Calculated properties

Q: What does DFT-r2SCAN give for TaW₂ (Fmmm) (remark: doubtful: it includes the strain energy of another functional's geometry)?
A: The formation energy is -0.06 eV atom⁻¹.

Task: estimate the PET-OMAD-S (machine-learned potential) result for ZrSi2N4 (Imma).
Answer: formation energy -1.00 eV atom⁻¹

Task: estimate the DFT-PBEsol result for ordered Sn₀.₇₅Ge₀.₂₅O₂ (I4̄2m).
Answer: formation energy -1.66 eV atom⁻¹

Q: What does MACE-MPA-0 (machine-learned potential) give for Ti12Al3InN4 (Im-3m)?
A: The formation energy is -1.00 eV atom⁻¹.